First-principles data

- bare ruthenium(0001), reaction Hf(NMe2)4 → C8H23HfN4* + H* (by C-H scission; Hf(NMe2)4 = tetrakis(dimethylamido)hafnium) at a full inhibitor layer of pentanenitrile (bound by BuCN → C5H8N* + ½ H2; 2.5 per nm²), less one molecule per cell,, surface cell area 1.57 nm², p = 10 Pa: transition-state theory on r²SCAN+rVV10 (remark: not checked against measurements; a higher saddle may lie on the way; an unconfirmed saddle; no path to this product was searched; with estimated vibrations) log10 of the reverse rate constant in s⁻¹ (250 °C) 9.3
- a-Si₃N₄ with an areal density of 4.3 per nm² for NH₂ and 4.3 per nm² for NH, reaction N-H* + Cu(hfac)2 → N-Cu(hfac)* + Hhfac (Cu(hfac)2 = bis(hexafluoroacetylacetonato)copper), surface cell area 2.33 nm², p = 10 Pa: transition-state theory on r²SCAN+rVV10 (remark: this method missed its lab check on sticking probabilities; a lower, reacted state exists; an unconfirmed saddle; its edge-sharing tetrahedra may be unusually reactive; one patch of a glass that a learned potential made; the saddle may be that of another motion; the slab has a lower form; with estimated vibrations) log10 of the net rate per site in s⁻¹, ignoring competing reactions (150 °C) -5.3, log10 of the net rate per site in s⁻¹, ignoring competing reactions (250 °C) -1.4, log10 of the net rate per site in s⁻¹, ignoring competing reactions (350 °C) -0.9, log10 of the net rate per site in s⁻¹, ignoring competing reactions (450 °C) -1.1
- bare TiN(100) surface, tricarbonyl(trimethylenemethane)ruthenium adsorbed on a full inhibitor layer of pentanenitrile (bound by BuCN → C5H8N* + ½ H2; 2.8 per nm²), less one molecule per cell,, surface cell area 1.78 nm², p = 10 Pa: transition-state theory on rev-vdW-DF2//r²SCAN+rVV10 (remark: not checked against measurements; with estimated vibrations) log10 of the equilibrium fractional coverage by the intact molecule, ignoring reactions (250 °C) -6.6
- bare copper(111), reaction Si(OH)(OtBu)3 → C12H27O4Si* + H* (by O-H scission; Si(OH)(OtBu)3 = tris(tert-butoxy)(hydroxy)silane), slab cell with a surface area of 1.48 nm²: r²SCAN+rVV10 Bader charge of the reacting Cu atom at the transition state 0.13 e, Bader charge of the reacting O atom at the transition state -1.39 e, Bader charge of the reacting H atom at the transition state 0.14 e
- bare W(110), reaction Hf(NMe2)4 → C8H23HfN4* + H* (by C-H scission; Hf(NMe2)4 = tetrakis(dimethylamido)hafnium) at a full inhibitor layer of 1-hexene (bound by BuCHCH2 → C6H11* + ½ H2; 3.4 per nm²), less one molecule per cell,, 1.48 nm² cell: rev-vdW-DF2//r²SCAN+rVV10 (remark: not checked against measurements) transition-state energy (relative to the separated reactants) 0.18 eV, activation barrier (from the adsorbed state) 0.97 eV, shift of the transition-state energy by the inhibitor (inhibited less uninhibited surface, each at its best site) 3.22 eV, reaction energy (from the separated reactants to the adsorbed products) -0.43 eV
- native oxide of tungsten, modeled as amorphous WO₃ with 4.1 OH per nm², MoCl5 adsorbed on a full inhibitor layer of trimethoxy(propyl)silane (bound by Si(nPr)(OMe)3 + H* → SiC5H13O2* + CH4O; 2.0 per nm²), less one molecule per cell,, surface cell area 1.46 nm², p = 10 Pa: transition-state theory on HSE06-D3(BJ)//r²SCAN+rVV10 (remark: not checked against measurements; one patch of a glass that a learned potential made; with estimated vibrations) log10 of the equilibrium fractional coverage by the intact molecule, ignoring reactions (400 °C) -5.9
- amorphous SiO₂ film surface with an areal OH density of 4.1/nm², reaction O-H* + GaCl3 → O-GaCl2* + HCl at a full inhibitor layer of (dimethylamino)trimethylsilane (bound by SiMe3(NMe2) + H* → SiC3H9* + C2H7N; 2.8 per nm²), less one molecule per cell,, surface cell area 1.45 nm², p = 10 Pa: transition-state theory on ωB97M-V//r²SCAN+rVV10 (remark: not checked against measurements; one patch of a glass that a learned potential made; the slab has a lower form; with estimated vibrations) log10 of the net rate per site in s⁻¹, ignoring competing reactions (150 °C) 1.9, log10 of the net rate per site in s⁻¹, ignoring competing reactions (250 °C) 1.6, log10 of the net rate per site in s⁻¹, ignoring competing reactions (350 °C) 1.2
- bare molybdenum(110), reaction [C2H5S]* + Mo(CO)6 → [C2H5S]Mo(CO)5* + CO at a full inhibitor layer of diethyl sulfide (bound by Et2S → C2H5S* + C2H5*; 2.6 per nm²), slab cell with a surface area of 1.54 nm²: optB88-vdW//r²SCAN+rVV10 (remark: not checked against measurements) reaction energy (from the separated reactants to the adsorbed products) 0.19 eV, reaction energy (from the separated reactants to the separated products) 0.90 eV
- amorphous HfO₂ film surface with an areal OH density of 6.7/nm², reaction O-H* + LaCp3 → O-La(C5H5)2* + CpH (LaCp3 = tris(cyclopentadienyl)lanthanum) at a full inhibitor layer of (dimethylamino)trimethylsilane (bound by SiMe3(NMe2) + H* → SiC3H9* + C2H7N; 2.5 per nm²), less one molecule per cell,, surface cell area 1.19 nm², p = 10 Pa: transition-state theory on rev-vdW-DF2//r²SCAN+rVV10 (remark: not checked against measurements; one patch of a glass that a learned potential made; with estimated vibrations) Arrhenius activation energy of the reaction from the adsorbed state (250 °C) 1.09 eV, log10 of the rate constant of the reaction from the adsorbed state in s⁻¹ (250 °C) 2.6, log10 of the reverse rate constant in s⁻¹ (250 °C) 8.2, log10 of the reaction probability per collision (250 °C) -6.6
- bare Pt(111), reaction MoCl5 → MoCl4* + Cl* at a full inhibitor layer of butanethiol (bound by BuSH → C4H9S* + ½ H2; 5.4 per nm²), less one molecule per cell,, 1.67 nm² cell: r²SCAN+rVV10 (remark: not checked against measurements; from a constrained structure, not a true saddle; the inhibitors move aside, over an unknown barrier) transition-state energy (relative to the separated reactants) -0.99 eV, activation barrier (from the adsorbed state) 0.74 eV, shift of the transition-state energy by the inhibitor (inhibited less uninhibited surface, each at its best site) 2.12 eV
- amorphous MoO3 with 4.1 OH per nm² (a model of molybdenum's native oxide), carrying the product of MoOCl4 → MoOCl3* + Cl*, reaction MoOCl3* + H2 → MoHCl3(OH)*, surface cell area 1.46 nm², p = 10 Pa: transition-state theory on r²SCAN+rVV10 (remark: not checked against measurements; one patch of a glass that a learned potential made; the precursor's own reaction is doubtful; the product can fall back, so it assumes a further step that takes 1 s; with estimated vibrations) log10 of the net rate per site in s⁻¹, ignoring competing reactions (150 °C) -25.3, log10 of the net rate per site in s⁻¹, ignoring competing reactions (250 °C) -22.7, log10 of the net rate per site in s⁻¹, ignoring competing reactions (350 °C) -20.9, log10 of the net rate per site in s⁻¹, ignoring competing reactions (450 °C) -19.7
- amorphous Al₂O₃ film surface with an areal OH density of 7.2/nm², reaction [C6H5FN]* + MoCl5 → Cl* + [C6H5FN]MoCl4 at a full inhibitor layer of FC6H4NH2 (bound by FC6H4NH2 + OH* → C6H5NF* + H2O; 3.6 per nm²), less one molecule per cell,, surface cell area 1.11 nm², p = 10 Pa: transition-state theory on optB88-vdW//r²SCAN+rVV10 (remark: not checked against measurements; from a constrained structure, not a true saddle; one patch of a glass that a learned potential made; the products lie above the transition state; the slab has a lower form; with estimated vibrations) log10 of the rate constant of the reaction from the adsorbed state in s⁻¹ (400 °C) 5.5